Computed values

With PBEsol, we obtain for the (100) surface of BaSrZr2O6 (space group I-42m) (5.8 Å film) a surface energy of 1.0 J/m2.